tetragonal Hf2TiCN2 in I4/mmm, (001) facet, film thickness 13.7 Å; r2SCAN+SOC; work function: 2.27 eV